DFT results

At the rSCAN level, TaNiGa (F-43m) shows a conduction-band effective mass of 0.34 m0.
According to HSE06+D3, C2HCl5 (Pnma) (at 0.5 GPa) has a computed E_gap of 6.30 eV.